DFT results

Crystal  Symmetry  Method  Result
Ru3Pt3Ga10  P-4n2  r²SCAN  crystal density 10.75 g/cm^3; E_coh 4.54 eV per atom; electronic DOS g(EF) 0.094 per eV per atom
BiIn₂Sn₂  Cmcm  r²SCAN  crystal density 7.73 g/cm^3; energy relative to the most stable decomposition products 153 meV/atom; E_coh 2.60 eV per atom; electronic DOS g(EF) 0.49 per eV per atom
Al₂Ge₃O₉  C2/c  HSE06  theoretical min. direct gap 4.45 eV; theoretical electronic band gap Eg with SOC included 4.40 eV; crystal density 5.50 g/cm^3; energy relative to the most stable decomposition products 55 meV/atom
B₂LaLuO₆  P2₁/m  r²SCAN  electronic dielectric permittivity εel (r2SCAN meta-GGA) 3.55